Computed values

We ran DD-RSH-CAM on interstitial Co in rutile SnO2 (P42/mnm) (remark: this charge state isn't settled) and found that its dNN(Co–O) at q = +3 is 1.82 Å and its dNN(Co–O) at q = +2 is 1.91 Å.
We ran DD-RSH-CAM on Ge-site Co in rutile GeO2 (P4_2/mnm) (remark: this charge state isn't settled) and found that its dNN(Co–O) at q = +1 is 1.89 Å, its displacement of Co from the lattice site in charge state +1 is 0.18 Å, its dNN(Co–O) at q = -1 is 1.95 Å, its displacement of Co from the lattice site in charge state -1 is 0.00 Å, its dNN(Co–O) at q = -2 is 2.02 Å and its displacement of Co from the lattice site in charge state -2 is 0.00 Å.
When Co in an interstitial position in Cu2O (Pn-3m) is calculated with DFT-HSE06, the dNN(Co–O) at q = +1 is 1.86 Å and the dNN(Co–O) at q = 0 is 1.86 Å.
When Co on Ti's site in tetragonal PbTiO3 (P4mm) is calculated with DD-RSH-CAM (remark: this charge state isn't settled), the dNN(Co–O) at q = +3 is 1.79 Å, the displacement of Co from the lattice site in charge state +3 is 0.16 Å, the dNN(Co–O) at q = -1 is 1.74 Å, the displacement of Co from the lattice site in charge state -1 is 0.13 Å, the dNN(Co–O) at q = -2 is 1.99 Å and the displacement of Co from the lattice site in charge state -2 is 0.11 Å.
We ran DFT-HSE06 on Co in an interstitial position in Si2ON2 (Cmc2_1) and found that its dNN(Co–O) at q = +2 is 2.11 Å, its dNN(Co–O) at q = +1 is 2.13 Å, its dNN(Co–N) at q = -1 is 2.05 Å, its dNN(Co–N) at q = -2 is 1.97 Å and its dNN(Co–N) at q = -3 is 1.96 Å.
When Co on Zr's site in HfZrO4 (Cmmm) is calculated with DFT-r2SCAN, the dNN(Co–O) at q = +2 is 1.90 Å, the displacement of Co from the lattice site in charge state +2 is 0.00 Å, the dNN(Co–O) at q = +1 is 1.89 Å, the displacement of Co from the lattice site in charge state +1 is 0.01 Å, the dNN(Co–O) at q = -2 is 2.13 Å and the displacement of Co from the lattice site in charge state -2 is 0.00 Å.
We ran DFT-r2SCAN on Co in an interstitial position in HfO2 (Pca2_1) and found that its dNN(Co–O) at q = +3 is 1.86 Å, its dNN(Co–O) at q = +1 is 1.93 Å, its dNN(Co–O) at q = 0 is 1.92 Å and its dNN(Co–O) at q = -1 is 1.85 Å.
We ran DD-RSH-CAM on Mg-site Co in MgO and found that its dNN(Co–O) at q = +3 is 1.86 Å, its displacement of Co from the lattice site in charge state +3 is 0.22 Å, its dNN(Co–O) at q = +1 is 1.97 Å, its displacement of Co from the lattice site in charge state +1 is 0.00 Å, its dNN(Co–O) at q = 0 is 2.12 Å and its displacement of Co from the lattice site in charge state 0 is 0.00 Å.
When Co in an interstitial position in α-SnO is calculated with DFT-HSE06 (remark: this charge state isn't settled), the dNN(Co–O) at q = +1 is 2.04 Å.
When Co in an interstitial position in wurtzite BeO (P6_3mc) is calculated with DFT-HSE06 (remark: the guest may have taken a host atom's site), the dNN(Co–O) at q = +2 is 1.81 Å.
We ran DFT-HSE06 on interstitial Co in bixbyite In2O3 (Ia-3) and found that its dNN(Co–O) at q = +3 is 1.95 Å and its dNN(Co–O) at q = +2 is 2.12 Å.
We ran DD-RSH-CAM on interstitial Co in monoclinic ZrO2 (P21/c) and found that its dNN(Co–O) at q = +4 is 1.75 Å, its dNN(Co–O) at q = +3 is 1.82 Å, its dNN(Co–O) at q = +2 is 1.93 Å, its dNN(Co–O) at q = +1 is 1.98 Å, its dNN(Co–O) at q = 0 is 1.95 Å and its dNN(Co–O) at q = -1 is 1.99 Å.